DFT results

- Ru in No. 194, nickel on a lattice site (NiRu), periodic simulation cell of 96 sites: DFT (r2SCAN) partial charge on nickel from Bader analysis 0.02 e, d$_{min}$(Ni-Ru) 2.63 Å, distance of the nickel atom from its nominal lattice position 0.00 Å, CN(Ni) 12, Ω$_{rel}$ -2.4 Å3, isotropic elastic dipole P$_{iso}$ -5.0 eV